First-principles data

NaBiCo2F8 in Cmmm
functional: r2SCAN+U
convex hull distance ΔE_hull: 72 meV atom⁻¹
mass per unit volume: 4.99 g cm⁻³
formation energy E_f calculated with spin–orbit coupling (SOC): -2.448 eV per atom

K₂PbSnS₄ in Pmn2₁
functional: r2SCAN+rVV10
convex hull distance ΔE_hull: 74 meV atom⁻¹
cohesion energy: 3.51 eV per atom
mass per unit volume: 3.41 g cm⁻³
formation energy E_f calculated with spin–orbit coupling (SOC): -0.894 eV per atom